* Ni3PS [P21/m]: DFT (r2SCAN) reflectance (450 nm) 42 %, reflectance (550 nm) 49 %, reflectance (633 nm) 53 %, reflectance (650 nm) 54 %
* Sr2AuGa3Ge4 [P-4m2]: DFT (r2SCAN) electrons per atom (filled shells, Au 5d) 9.7, band centre from the Fermi level (filled shells, Au 5d) -4.99 eV, electrons per atom (filled shells, Ga 4s) 1.2, band centre from the Fermi level (filled shells, Ga 4s) -6.86 eV, electrons per atom (filled shells, Ga 4p) 2.2, band centre from the Fermi level (filled shells, Ga 4p) -4.31 eV
* Ba3AsAt2 [C2/m]: r2SCAN+rVV10 energy of formation -1.57 eV per atom
* Ba2AgZn3Ga4 [P-4m2]: DFT (r2SCAN) permittivity at 633 nm (ε1) -6.8, permittivity at 633 nm (ε2) 15